Calculated properties

InAs(100) contacted by Gd3Si5; r²SCAN with HSE06 band edges (remark: this method failed a lab check: a barrier's change between two contacts on one III–V crystal; this method failed a lab check: a barrier's change between two nitrides or other such compounds on Si or Ge; 4f levels left out); Schottky barrier height for electrons -0.703 eV; Schottky barrier height for holes 0.952 eV
orthorhombic PtSi(100) contact to hexagonal AlN(0001)B, lattice match 3; r²SCAN+rVV10 with HSE06 band edges (remark: this method failed a lab check: a barrier's change between two metals on one substrate); Schottky barrier height for electrons 2.52 eV; Schottky barrier height for holes 3.12 eV
rock-salt InTe(100) contact to cubic KCl(100); r²SCAN+rVV10 with HSE06 band edges (remark: this method failed a lab check: a barrier's change between two metals on one substrate); Schottky barrier height for electrons 2.95 eV; Schottky barrier height for holes 3.64 eV
ZnS(110) contacted by TiGe2; r²SCAN with HSE06 band edges (remark: this method failed a lab check: a barrier's change between two contacts on one III–V crystal; this method failed a lab check: a barrier's change between two nitrides or other such compounds on Si or Ge); Schottky barrier height for electrons 1.31 eV; Schottky barrier height for holes 2.05 eV
Fm-3m Cu(110) on P63mc CdBr2(0001) [4H polytype], fit 2; r²SCAN+rVV10 with HSE06 band edges (remark: this method failed a lab check: a barrier's change between two metals on one substrate); Schottky barrier height for electrons 0.0474 eV; Schottky barrier height for holes 3.84 eV
bcc Cr(110) contact to cubic GaSb(110); r²SCAN+rVV10 with HSE06 band edges (remark: this method failed a lab check: a barrier's change between two metals on one substrate); Schottky barrier height for electrons 0.285 eV; Schottky barrier height for holes 0.330 eV
P63/mmc PtSb(10-10) on Fm-3m KH(100); r²SCAN+rVV10 with HSE06 band edges (remark: this method failed a lab check: a barrier's change between two metals on one substrate); Schottky barrier height for electrons 2.85 eV; Schottky barrier height for holes 1.65 eV
Cmcm YGe(001) on P63mc AlN(10-10); r²SCAN+rVV10 with HSE06 band edges (remark: this method failed a lab check: a barrier's change between two metals on one substrate); Schottky barrier height for electrons 2.55 eV; Schottky barrier height for holes 3.10 eV
single-layer Sb2Te3/RhTe2; r²SCAN+rVV10 with HSE06 band edges (remark: this method failed a lab check: a barrier's change between two contacts, against spectra); Schottky barrier height for electrons 0.255 eV; Schottky barrier height for holes 0.479 eV
fcc Pt(100) contact to tetragonal SrMoO4(001); r²SCAN+rVV10 with HSE06 band edges (remark: this method failed a lab check: a barrier's change between two metals on one substrate); Schottky barrier height for electrons 1.39 eV; Schottky barrier height for holes 3.80 eV
Ga2AsSb(001) contacted by C49-TiSi2; r²SCAN with HSE06 band edges (remark: this method failed a lab check: a barrier's change between two contacts on one III–V crystal; this method failed a lab check: a barrier's change between two nitrides or other such compounds on Si or Ge); Schottky barrier height for electrons 0.144 eV; Schottky barrier height for holes 0.267 eV
Fm-3m Ag(110) on Pm-3m CsCl(110); r²SCAN+rVV10 with HSE06 band edges (remark: this method failed a lab check: a barrier's change between two metals on one substrate); Schottky barrier height for electrons 2.80 eV; Schottky barrier height for holes 3.79 eV